{"formula": "C15H12Br2O", "sg": "Cc", "xc": "r2SCAN+rVV10", "mean Bader charge (C) [e]": 0.04, "mean Bader charge (H) [e]": 0.08, "mean Bader charge (O) [e]": -1.20, "mean Bader charge (Br) [e]": -0.15}
{"formula": "Y2Au2Sn", "sg": "P4/mbm", "xc": "DFT (r2SCAN)", "width of hyperbolic range [eV]": 0.00, "mean interband ε2 from 800 to 2500 nm": 35}
{"formula": "RbNaY2F8", "sg": "Pmmm", "xc": "DFT (r2SCAN)", "energy above hull [meV/atom]": 66, "cohesive energy [eV/atom]": 5.37, "density [g/cm³]": 4.07}
{"formula": "Mn5VCl12", "sg": "C2/m", "xc": "r2SCAN+U+rVV10", "hole mass within layers [m_e]": 21, "hole density of states mass [m_e]": 19, "effective density of valence states at 300 K [per cm³]": 2.1e+21, "distance to the next valence band of its spin [eV]": 0.00, "distance to the valence top of the other spin [eV]": 1.14}
{"formula": "Pa2MgIr2", "sg": "P4/mbm", "xc": "DFT (r2SCAN)", "plasma frequency [eV]": 2.52, "rms Fermi velocity [×10⁵ m/s]": 2.22, "resistivity times mean free path [×10⁻¹⁶ Ω m²]": 20.5, "lowest plasma frequency [eV]": 2.39, "highest plasma frequency [eV]": 2.77, "resistivity times mean free path along best axis [×10⁻¹⁶ Ω m²]": 14.7}
{"formula": "CsNaFe2I8", "sg": "P-3", "xc": "r2SCAN+U+rVV10", "mean electron mass [electron masses]": 13.00}
{"formula": "Fe5Rh", "sg": "C2/m", "xc": "DFT (r2SCAN)", "states at the Fermi level per eV per atom of its element (Fe 3d)": 0.39, "states at the Fermi level per eV per atom of its element (Rh 4d)": 0.20}
{"formula": "alpha-LiAlO2", "xc": "DFT (r2SCAN)", "shear modulus [GPa]": 115, "Young's modulus [GPa]": 278, "Poisson ratio": 0.20, "density [g/cm³]": 3.42, "hydrostatic bulk modulus [GPa]": 150, "universal anisotropy index": 1.5, "lab value": "density = 3.4 g/cm³ (α, theoretical density)"}
{"formula": "Mg4Pd2PtAu", "sg": "R-3m", "xc": "DFT (r2SCAN)", "electrons per atom (filled shells, Pd 4d)": 9.7, "band centre from the Fermi level (filled shells, Pd 4d) [eV]": -3.06, "electrons per atom (filled shells, Pt 5d)": 9.5, "band centre from the Fermi level (filled shells, Pt 5d) [eV]": -3.25, "electrons per atom (filled shells, Au 5d)": 9.8, "band centre from the Fermi level (filled shells, Au 5d) [eV]": -5.28}
{"formula": "Cd2MnNpO6", "sg": "R-3", "xc": "r2SCAN+U", "effective density of valence states at 300 K [per cm³]": 7e+19, "distance to the next valence band of its spin [eV]": 0.34, "distance to the valence top of the other spin [eV]": 1.65}
{"formula": "LaPtCu4", "sg": "F-43m", "xc": "DFT (r2SCAN)", "permittivity at 633 nm (ε1)": -0.73, "permittivity at 633 nm (ε2)": 15}
{"formula": "HfTi2Ta", "sg": "P4/mmm", "xc": "DFT (r2SCAN)", "electrons per atom (filled shells, Hf 5d)": 3.1, "band centre from the Fermi level (filled shells, Hf 5d) [eV]": -1.36, "electrons per atom (filled shells, Ti 3d)": 2.9, "band centre from the Fermi level (filled shells, Ti 3d) [eV]": -1.14, "electrons per atom (filled shells, Ta 5d)": 4.2, "band centre from the Fermi level (filled shells, Ta 5d) [eV]": -1.50}